Calculated properties

* amorphous phase of In-Ga-Zn-O with 2:1:1 cation stoichiometry, Zn atom (bonded to 5 O; to 4 O without the defect; 3.11 Å from the defect) at an O vacancy (charge +2; the missing O was bonded to 1 In, 2 Ga and 1 Zn; nearest metals Ga at 2.1 Å, Ga at 2.2 Å, In at 2.7 Å, Ga at 3.0 Å and Zn at 3.1 Å): DFT (r2SCAN) (remark: not checked against measurements; a learned potential made the glass; includes a lasting rearrangement of the glass; without the cell's charged background, about 0.2 eV higher per unit of positive charge; with the core hole its sign may differ) Zn 1s BE shift (initial state only) vs. mean Zn BE of the defect-free film 0.18 eV, initial-state chemical shift of the Zn 1s XPS binding energy from the same atom's defect-free value 0.11 eV
* Y,Si-codoped polar orthorhombic (Pca2_1) ZrO2 with Y on 12.5% and Si on 6.25% of the cation sites and compensating vacancies on 3.12% of the O sites, stress-free, one quasi-random Zr26Y4Si2O62 cell: DFT (LDA) (remark: not checked against measurements) unit-cell edge length a 5.182 Å, b-axis lattice constant 5.049 Å, lattice constant c 5.065 Å
* cuprite (red copper oxide), defect pair of the H interstitial and the H interstitial, charge 0, atom: Cu with 1 H at 1.56 Å, 1 O at 1.86 Å and 1 Cu at 2.44 Å, 1.6 Å from the defect: DFT (r2SCAN) ground-state partial charge on copper from Bader analysis 0.34 e, defect-induced change in the Bader charge on copper -0.21 e
* amorphous phase of In-Ga-Zn-O with 4:2:3 cation stoichiometry, Ga atom (bonded to 4 O; 2.62 Å from the defect) at interstitial H (charge +1; as a hydroxyl; nearest metals Zn at 2.5 Å, In at 2.6 Å, Ga at 2.6 Å, In at 3.3 Å and Ga at 3.4 Å): HSE06 on r²SCAN geometries (remark: such values missed their lab check; a learned potential made the glass; includes a lasting rearrangement of the glass) ⁷¹Ga quadrupolar coupling constant C_Q 19.7 MHz
* an interstitial O2 molecule in amorphous In-Ga-Zn oxide (In:Ga:Zn = 1:3:6), at a site beside a void where it rests at charge 0 as a triplet O2 molecule, with O bonded to Zn at 2.32 Å, and O bonded to no metal: HSE06 (relaxed in HSE06) (remark: a learned potential made the glass; not checked against measurements, and a related check on crystals missed; one site in one model; includes a lasting rearrangement of the glass) (0/-2) thermodynamic transition level below the conduction band edge 0.96 eV, (-1/-2) thermodynamic transition level below the conduction band edge 0.74 eV
* an isolated pair of neutral He and Ga atoms, lowest electronic state found, spin-unrestricted: scalar-relativistic r²SCAN net number of unpaired electrons at 0.7 Å 1, net number of unpaired electrons at 0.8 Å 1, net number of unpaired electrons at 0.9 Å 1, net number of unpaired electrons at 1 Å 1, net number of unpaired electrons at 1.1 Å 1, net number of unpaired electrons at 1.2 Å 1
* clean (111)-oriented platinum surface, one impact of a neutral 14.3 eV Xe atom, incident at 45° from the normal, on a line that passes 1.37 Å from Pt at the top and 0.74 Å from Pt at the top, slab at 0 K, at the moment of the greatest force on the projectile: DFT (r2SCAN) (remark: not checked against measurements; one trajectory, not a mean) potential energy referenced to the undisturbed surface and a distant projectile 5.10 eV
* orthorhombic antipolar HfO2 (space group No. 61, Pbca) containing strontium on 3.12% of its cation sites and charge-balancing oxygen vacancies on 1.56% of its O sites, clamped to the polar phase's (001) plane at -1% biaxial strain, in its own lowest orientation, one quasi-random Hf31SrO63 cell: HSE06 on r²SCAN+rVV10 geometries (remark: not checked against measurements) energy relative to the polar orthorhombic Pca2_1 film -21.5 meV per formula unit
* porous organosilica glass (SiCOH) with Me/Si = 2/3 (simulation cell: Si27C18O45H54), reaction Si-CH3 + H2 → Si-H + CH4 of one molecule with one Si-CH3 bond, at one 1.84 Å bond picked for a low transition state, with the attacked Si bonded to 3 O and 1 C, and the leaving C to 3 H and 1 Si at angles of 110°, 111° and 111° to the bond: transition-state theory on r²SCAN+rVV10 (remark: not checked against measurements; the glass is a bond-switching model; other bonds change too; may be several orders of magnitude too high; no tunnelling or back reaction) log10(k/s⁻¹) at 25 °C, with the molecule already next to the bond -41.6, log₁₀ of the pseudo-first-order rate constant per bond in s⁻¹, in equilibrium with gas at 1 bar and 25 °C -43.5
* otherwise H-covered Si(001)-2×1, band of the Ge-Si stretch of SiH3 bonded to Ge (mixed with the motion of the slab's own bonds; one mode per cell) at the reacting site after the step SiH4(g) → SiH3* + H* (at the two atoms of one dimer (bare Si and bare Ge)), 2.4 nm² cell: r²SCAN+rVV10 (remark: the product may have lower forms) average length of the stretching bonds 2.373 Å, Cartesian force constant of the bonded pair projected onto the bond axis 8.6 eV/Å², contribution of the assigned motion to the band 73 %
* α-trisilicon tetranitride [P31c], Rh-for-Si substitution, on the 6c site with 4 N neighbours at a mean 1.74 Å: DD-RSH-CAM no-phonon line energy for hole trapping by the defect in charge state -2 4.23 eV, lattice relaxation energy for hole capture by the -2 charge state 1.01 eV, avg. phonon energy (h⁺ capture at q = -2) 84 meV, Huang–Rhys factor S (lower bound, hole capture, q = -2) 12.1, classical hole capture barrier from the configuration coordinate diagram (initial charge -2) 2.56 eV, peak photon energy emitted if hole capture by the -2 charge state is radiative 3.22 eV
* elemental magnesium (Mg) [I4/mmm]: r²SCAN + Boltzmann transport with electron-phonon scattering (remark: in the main functional it relaxed into a higher symmetry; the lattice has imaginary phonons at 295 K in one or more functionals) a-axis phonon-limited resistivity at 295 K 3.29 μΩ cm, electron-phonon resistivity at 295 K along [001] 3.29 μΩ cm, phonon-limited electrical resistivity at 295 K from the direction-averaged conductivity 3.29 μΩ cm, electron mean free path at 295 K, ρλ/ρ_ph 24.8 nm
* Cr3Si-type OsMo3, r2SCAN structure: LAK + Boltzmann transport with a constant mean free path (remark: the same calculation in r2SCAN missed its lab check; the mean Hall coefficient's sign depends on the scattering that is assumed) Hall carrier density at 295 K from the absolute value of the average Hall coefficient 27.8 ×10²² cm⁻³, Hall-effect mobility at 295 K per nm of carrier mean free path 0.265 cm² V⁻¹ s⁻¹
* gas-phase reaction Zr(MeCp)(NMe2)3 → Zr(MeCp)(NMe2)2 + NMe2: a collision-limit estimate on ωB97M-V//PBE0-D3(BJ) (remark: not checked against measurements) log10 of an upper bound on the high-pressure rate constant in s⁻¹ at 200 °C -18.1, log10 of an upper bound on the high-pressure rate constant in s⁻¹ at 300 °C -11.5, log10 of an upper bound on the high-pressure rate constant in s⁻¹ at 400 °C -6.8
* gas-phase reaction SiCl4(CO) → SiCl4 + CO: ωB97M(2)//PBE0-D3(BJ) (remark: not checked against measurements; a ligand is only loosely held) bond dissociation energy at 298 K (as an enthalpy) 1.0 kJ mol⁻¹
* atomic Co adsorbed on Co/Si-terminated CoSi(100) precovered with 15.4 Si per nm², 1.17 nm² cell: r²SCAN+rVV10//rev-vdW-DF2 (remark: the same calculation in rev-vdW-DF2 missed its lab check on clean surfaces; the surface itself rearranges; the layer rearranges into a higher form than its reference, and a lower one may exist; the energy of spin polarization is rev-vdW-DF2's; the slab's lower magnetic state isn't used) adsorption energy difference from the bare surface (positive if weaker) -2.60 eV
* amorphous phase of In-Ga-Zn-O with 2:1:2 cation stoichiometry, O atom (neighbours Ga at 1.85 Å (which has 4 O), Zn at 1.93 Å (4 O), Zn at 2.05 Å (4 O), Zn at 2.12 Å (4 O); 3.62 Å from the defect) at an O vacancy holding one H (charge +1; as H on metal; the missing O was bonded to 1 In, 1 Ga and 1 Zn; nearest metals Ga at 1.6 Å, Zn at 2.0 Å, In at 2.4 Å, Zn at 3.5 Å and Zn at 3.7 Å): DFT (r2SCAN) (remark: not checked against measurements; a learned potential made the glass; without the cell's charged background, about 0.2 eV higher per unit of positive charge; with the core hole its sign may differ) O 1s BE shift (initial state only) vs. mean O BE of the defect-free film 0.70 eV, initial-state chemical shift of the O 1s XPS binding energy from the same atom's defect-free value 0.84 eV
* the reaction RhCl(CO)2* + Si* → Rh(CO)2* + SiCl* on Si-terminated MnP-type RhSi(011) (axes b < a < c): harmonic transition-state theory on RPBE//rev-vdW-DF2 log10 of the forward rate coefficient in s⁻¹ per surface site at 200 °C, for unit coverages of the reactants 8.2, log10 of the forward rate coefficient in s⁻¹ per surface site at 300 °C, for unit coverages of the reactants 9.2, log10 of the forward rate coefficient in s⁻¹ per surface site at 400 °C, for unit coverages of the reactants 9.9, log10 k_b (s⁻¹ per site, unit coverages) at 300 °C 2.3
* 3R-moly disulfide, F interstitial: hybrid DFT (HSE06) (remark: a lower state may be missing; this method missed its lab check) (+1/-1) thermodynamic transition level above the valence band edge 0.35 eV, (+1/-1) thermodynamic transition level below the conduction band edge 0.98 eV
* amorphous phase of In-Ga-Zn-O with 3:1:2 cation stoichiometry, In atom (bonded to 6 O at 2.04 to 2.60 Å), defect-free, quenched sample 3: r²SCAN with semicore states (remark: such values missed their lab check, which had only other elements; a learned potential made the glass) quadrupole coupling constant C_Q of ¹¹⁵In 228 MHz
* L12 Pt3In [Pm-3m], r2SCAN structure: LAK + Boltzmann transport with a constant mean free path (remark: the same calculation in r2SCAN missed its lab check) Hall carrier density at 295 K from the absolute value of the average Hall coefficient 2.35 ×10²² cm⁻³, Hall-effect mobility at 295 K per nm of carrier mean free path 2.71 cm² V⁻¹ s⁻¹
* monoclinic zirconium(IV) oxide [P2_1/c], Ti-for-Zr substitution, charge +1, spin 1/2, about C1 symmetry, nucleus: Ti with 7 O at 1.86 to 2.29 Å, part of the defect, 2.07 Å from the atom with the most spin: r²SCAN on HSE06 geometries (remark: transition-metal guests' couplings missed their lab check; a lower, rearranged state exists; the orbital term is left out, and may be large; in a test radical the isotropic part was over 25% off the all-electron value) anisotropic HFCC b(⁴⁷Ti) in A∥ = A_iso + 2b -0.25 MHz
* gaseous PtCl(CO), name: carbonylchloroplatinum: ωB97M-V//ωB97X-D3(BJ) Pt 5d weight in the excess-electron MO of the relaxed anion 50 %, Pt 6s weight in the excess-electron MO of the relaxed anion 43 %, r_rms of the extra electron's orbital in the relaxed anion 1.5 Å
* zircon-type hafnium(IV) silicate, Si vacancy defect, charge -1, spin 1/2, about C1 symmetry, nucleus: O with 1 Si at 1.63 Å and 2 Hf at 2.14 to 2.22 Å, 2.65 Å from the atom with the most spin: r²SCAN on HSE06 geometries Voronoi spin population of the atom 0.020 electrons
* gas-phase ion-pair formation e⁻ + Sn(vinyl)2 → Sn(vinyl)⁺ + C2H3⁻ + e⁻: r²SCAN-D4//ωB97X-D3(BJ) (remark: not checked against measurements) thermochemical threshold E_th(0 K) 8.93 eV
* SiH(NH2)(g) dissociating to SiH(g) and NH2(g): PBE0-D3(BJ)//ωB97X-D3(BJ) (remark: not checked against measurements) energy required to break the bond at T = 0 K 4.40 eV
* oxygen vacancy in amorphous In–Ga–Zn–O (In:Ga:Zn = 1:3:2), 168-atom sample no. 5, Fermi level at the conduction band minimum, against ½O2: DD-PBE0 (remark: a learned potential made the glass; not checked against measurements) ΔE_f of the most stable configuration among the sites, q = +2 3.86 eV, ΔE_f of the most stable configuration among the sites, q = 0 2.70 eV
* HfF4(100) with an extra HfF4 formula unit, reaction Hf* + PMe3(g) → Hf(PMe3)* at the added Hf atom (originally bonded to 6 F), 1.52 nm² cell: ωB97M-V//r²SCAN+rVV10 (remark: not checked against measurements) reaction energy of ligand uptake -1.49 eV
* initial intermediate in aqueous-phase Si–N bond breaking by H3PO4 in the Si(CH3)(NH2)2–NHSiH3 cluster model of SiCN, 3 further explicit waters, etchant at 1 mol/L, associative path; at this point: adduct: B3LYP-D4/C-PCM distance between the central Si and the leaving N 1.737 Å, new-bond length d(Si–O) 1.828 Å, angle of the new bond relative to the bond to the leaving group 88 deg
* gas-phase reaction SeH(NH2) → Se + NH3: ωB97M-V//PBE0-D3(BJ) (remark: not checked against measurements) ΔH_298K for the reaction 97.6 kJ mol⁻¹, Δ_rG (298 K, 1 bar) 65 kJ mol⁻¹, Δ_rG (500 K, 1 bar) 43 kJ mol⁻¹, Δ_rG (700 K, 1 bar) 21 kJ mol⁻¹
* a-HfO2 with an OH site density of 6.7 sites/nm², tetrakis(dimethylamido)hafnium adsorbed on a full inhibitor layer of pyrrole (bound by pyrrole + OH* → C4H4N* + H2O; 3.3 per nm²), less one molecule per cell,, 1.19 nm² cell, gas at 10 Pa: transition-state theory on rev-vdW-DF2//r²SCAN+rVV10 (remark: not checked against measurements; one patch of a glass that a learned potential made; with estimated vibrations) log10(θ) at adsorption-desorption equilibrium for the intact molecule, 250 °C, reactions ignored -7.3
* O vacancy whose neighbors include 2 N in place of 2 O, near the interface of a-HfO2 on a-In2O3, 0.6 Å into the amorphous In2O3 from interface 1: hybrid DFT (HSE06) (remark: one site in one model) spin-only total magnetic moment of the supercell, charge state +2 0.00 Bohr magnetons